Crystal, Symmetry, Method, Result
MgCuAs, P4/nmm, r²SCAN, Mg c-axis RMS displacement at 298 K 0.100 angstrom; root-mean-square displacement of magnesium perpendicular to the c axis at 298 K 0.114 angstrom; Cu c-axis RMS displacement at 298 K 0.115 angstrom; root-mean-square displacement of copper perpendicular to the c axis at 298 K 0.133 angstrom; As c-axis RMS displacement at 298 K 0.089 angstrom; root-mean-square displacement of arsenic perpendicular to the c axis at 298 K 0.093 angstrom
Sr2LaBiO6, R-3, r²SCAN, O c-axis RMS displacement at 298 K 0.127 angstrom; root-mean-square displacement of oxygen perpendicular to the c axis at 298 K 0.108 angstrom
SrNi12B6, R-3m, r²SCAN, Sr c-axis RMS displacement at 298 K 0.075 angstrom; root-mean-square displacement of strontium perpendicular to the c axis at 298 K 0.078 angstrom; Ni c-axis RMS displacement at 298 K 0.062 angstrom; root-mean-square displacement of nickel perpendicular to the c axis at 298 K 0.065 angstrom; B c-axis RMS displacement at 298 K 0.079 angstrom; root-mean-square displacement of boron perpendicular to the c axis at 298 K 0.075 angstrom
NbS2F2, P-1, r²SCAN+rVV10, root mean square displacement (RMSD) of Nb along the crystallographic a axis at 298 K 0.075 angstrom; b-axis RMS displacement of Nb at 298 K 0.067 angstrom; Nb c-axis RMS displacement at 298 K 0.090 angstrom; root mean square displacement (RMSD) of S along the crystallographic a axis at 298 K 0.102 angstrom; b-axis RMS displacement of S at 298 K 0.096 angstrom; S c-axis RMS displacement at 298 K 0.108 angstrom
CoNb2S6, P-1, r²SCAN+rVV10, root mean square displacement (RMSD) of Co along the crystallographic a axis at 298 K 0.103 angstrom; b-axis RMS displacement of Co at 298 K 0.131 angstrom; Co c-axis RMS displacement at 298 K 0.077 angstrom; root mean square displacement (RMSD) of Nb along the crystallographic a axis at 298 K 0.096 angstrom; b-axis RMS displacement of Nb at 298 K 0.073 angstrom; Nb c-axis RMS displacement at 298 K 0.072 angstrom
AgCu4(AsO4)3, C2/c, r²SCAN, root mean square displacement (RMSD) of As along the crystallographic a axis at 298 K 0.077 angstrom; b-axis RMS displacement of As at 298 K 0.066 angstrom; As c-axis RMS displacement at 298 K 0.088 angstrom; root mean square displacement (RMSD) of O along the crystallographic a axis at 298 K 0.093 angstrom; b-axis RMS displacement of O at 298 K 0.092 angstrom; O c-axis RMS displacement at 298 K 0.123 angstrom
clinopyroxene SrCoGe2O6, -, r²SCAN+U, root mean square displacement (RMSD) of Ge along the crystallographic a axis at 298 K 0.064 angstrom; b-axis RMS displacement of Ge at 298 K 0.072 angstrom; Ge c-axis RMS displacement at 298 K 0.069 angstrom; root mean square displacement (RMSD) of O along the crystallographic a axis at 298 K 0.087 angstrom; b-axis RMS displacement of O at 298 K 0.089 angstrom; O c-axis RMS displacement at 298 K 0.086 angstrom
ScAl2CON, R-3m, r²SCAN, Sc c-axis RMS displacement at 298 K 0.088 angstrom; root-mean-square displacement of scandium perpendicular to the c axis at 298 K 0.056 angstrom; Al c-axis RMS displacement at 298 K 0.061 angstrom; root-mean-square displacement of aluminum perpendicular to the c axis at 298 K 0.057 angstrom; C c-axis RMS displacement at 298 K 0.072 angstrom; root-mean-square displacement of carbon perpendicular to the c axis at 298 K 0.057 angstrom
SiTe, Cmc21, r²SCAN+rVV10, root mean square displacement (RMSD) of Si along the crystallographic a axis at 298 K 0.100 angstrom; b-axis RMS displacement of Si at 298 K 0.129 angstrom; Si c-axis RMS displacement at 298 K 0.109 angstrom; root mean square displacement (RMSD) of Te along the crystallographic a axis at 298 K 0.099 angstrom; b-axis RMS displacement of Te at 298 K 0.132 angstrom; Te c-axis RMS displacement at 298 K 0.143 angstrom
orthorhombic trichromium dicarbide, -, r²SCAN, root mean square displacement (RMSD) of Cr along the crystallographic a axis at 298 K 0.056 angstrom; b-axis RMS displacement of Cr at 298 K 0.052 angstrom; Cr c-axis RMS displacement at 298 K 0.053 angstrom; root mean square displacement (RMSD) of C along the crystallographic a axis at 298 K 0.070 angstrom; b-axis RMS displacement of C at 298 K 0.057 angstrom; C c-axis RMS displacement at 298 K 0.070 angstrom
bismuth cuprate (Bi2CuO4), P4/ncc, r²SCAN, Bi c-axis RMS displacement at 298 K 0.093 angstrom; root-mean-square displacement of bismuth perpendicular to the c axis at 298 K 0.087 angstrom; Cu c-axis RMS displacement at 298 K 0.092 angstrom; root-mean-square displacement of copper perpendicular to the c axis at 298 K 0.081 angstrom; O c-axis RMS displacement at 298 K 0.107 angstrom; root-mean-square displacement of oxygen perpendicular to the c axis at 298 K 0.093 angstrom
Ga2V2O7, C2/c, r²SCAN+U, root mean square displacement (RMSD) of O along the crystallographic a axis at 298 K 0.099 angstrom; b-axis RMS displacement of O at 298 K 0.101 angstrom; O c-axis RMS displacement at 298 K 0.111 angstrom